First-principles data

SnGa2Mg2 (P4/mbm, no. 127) by r2SCAN → mean Bader atomic volume of magnesium 6.9 Å3, mean Bader atomic volume of gallium 28.4 Å3, mean Bader atomic volume of tin 31.3 Å3
MoNbSr2O6 (Fm-3m, no. 225) by r2SCAN+U → magnetic moment 0.00 μB per atom
NaCuZrSeS2 (Cmcm) by r2SCAN → E_f -1.35 eV per atom
Ni4CoNb (F-43m, no. 216) by r2SCAN → volume-normalised absorption cross-section of a small spherical particle in water over 400–700 nm 12 μm²/μm³, volume-normalised absorption cross-section of a small spherical particle in water over 700–1350 nm 3.3 μm²/μm³
AlZr6C4 (Cmcm, no. 63) by r2SCAN → C11 335 GPa, C12 102 GPa, C13 85.5 GPa, C22 321 GPa, C23 99.5 GPa, C33 292 GPa
C26H30N8NiS4 (P-1) by r2SCAN+rVV10 → E_f -0.01 eV per atom
Pd3Ti2 (C2/m, no. 12) by r2SCAN → titanium electric field gradient (Vzz) -0.29 ×10²¹ V/m², Ti-site field-gradient asymmetry parameter 0.19, absolute value of eQV_zz/h at the titanium nucleus 1.71 MHz, highest NQR transition frequency for Ti 0.365 MHz
Mo5GeB2 (I4/mcm, no. 140) by r2SCAN → N(EF) 0.60 per eV per atom
NiScF5 (C2/c) by r2SCAN+U → Ni 3d electron count per atom (filled states) 8.1, occupied Ni 3d band centre relative to the VBM -1.42 eV, Sc 3d electron count per atom (filled states) 1.0, occupied Sc 3d band centre relative to the VBM -3.42 eV, F 2p electron count per atom (filled states) 5.6, occupied F 2p band centre relative to the VBM -2.90 eV
HfTi2In (P4/mmm) by r2SCAN → E_f -0.18 eV per atom
Ga2PtRhSr (P4/nmm, no. 129) by r2SCAN → worst-axis ρ0λ 30.4 ×10⁻¹⁶ Ω m²
Y2Rh3Au (R-3m) by r2SCAN → unscreened free-carrier plasma energy ħω_p 4.08 eV, smallest eigenvalue of the unscreened plasma frequency tensor 3.95 eV, −ε′/ε″ (633 nm) 0.07, solar absorptance of an opaque sample 36 %, VLT (10 nm film) 17 %, hyperbolic bandwidth 0.00 eV